Computed values

[one-shot HSE06 on r2SCAN+rVV10 orbitals and geometries] freestanding Hf0.5Zr0.5O2 membrane with (111) faces and 6 cation layers, derived from the polar oIII polymorph (Pca2_1), polar axis c, Hf and Zr in alternate planes, with 1 × (OH⁻ added on the positive face and H⁺ added on the negative face), doped with 1 Ti for Hf per 45 Å² cell, dopants in the middle layers (remark: not checked against measurements): solution energy relative to rutile TiO2 and monoclinic HfO2 = 0.457 eV per Ti